Calculated properties

## Hf$_{2}$PtS$_{2}$Se$_{2}$Te$_{2}$ in Cm
r2SCAN+D3(BJ) results
enthalpy of mixing ΔH$_{mix}$ from the Cm end members Hf$_{2}$PtSe$_{4}$Te$_{2}$ and Hf$_{2}$PtS$_{4}$Te$_{2}$: -8.889 meV atom⁻¹